## C14H14O2S2 (#2)
r²SCAN with spin–orbit coupling results
SOC-corrected r2SCAN band gap: 3.04 eV

## Ga1 Na3 O8 P2 (#2)
r²SCAN with spin–orbit coupling results
SOC-corrected r2SCAN band gap: 5.04 eV